Calculated properties

crystal & case & method & remark & shortest Hf-O bond distance [Å] & maximum Hf–O bond length [Å] & hafnium–oxygen bond distance to the adsorbate [Å] \\
\hline
surface-hydroxylated m-HfO$_{2}$($\bar{1}$11) (2.3 OH_t and 2.3 OH_br per nm²) & surface Hf atom (bonded to 6 O, and to O of the adsorbate; 1.6 Å below the adsorbate-free surface's top heavy atom) beside the adsorbed product of the step O-Sn(NMe2)3* + H2O → O-Sn(NMe2)2(OH)* + HNMe2 (earlier: Sn(NMe2)4 binds at O-H and loses NMe2 as HNMe2), coverage 0.76 per nm² & r2SCAN+rVV10 & the product may have lower forms & 2.02 & 2.24 & 2.18 \\